{"formula": "Ba2NbZrO6", "sg": "P4/mmm", "case": "-4.5% biaxial strain in the (100) plane", "xc": "DFT (PBEsol)", "remark": "doubtful", "E(ε) − E(0) [meV atom⁻¹]": 78.36}
{"formula": "NiAs-type TiSb", "case": "+3% strain along [0001], no Poisson relaxation", "xc": "PET-OMat-S (machine-learned potential)", "E(ε) − E(0) [meV atom⁻¹]": 8.075, "uniaxial tensile stress (negative in compression) [GPa]": 3.829}